Within DFT-LDA, Rh$_2$As$_2$SeS in P2$_1$, No. 4 (remark: doubtful: it includes the strain energy of another functional's geometry) is found to have a ΔH$_{mix}$ relative to RhAsS (P213) and RhAsSe (P213) of 12.43 meV per atom.